Computed values

Calculations on interstitial W in WSi2 [I4/mmm] with DFT (PBEsol) (remark: the same calculation in r2SCAN missed its lab check on diffusion in compounds; its lowest form is W on Si's site plus Si interstitial; a lower path may exist; may not be converged with the cell's size) yield an activation energy for diffusion in the basal plane (formation + migration), stoichiometric crystal at 300 °C of 10.96 eV and a Q∥c (formation plus migration), stoichiometric crystal at 300 °C of 12.17 eV.